DFT results

Cu2HgGeTe3S [Cm] by r²SCAN+rVV10 → mean atomic volume 25.9 Å^3/atom
edgarbaileyite (Hg6Si2O7), point defect H_i by HSE06 (remark: further charges may be stable) → transition level ε(-/+) measured from the VBM 2.18 eV, transition level ε(-/+) measured down from the CBM 0.18 eV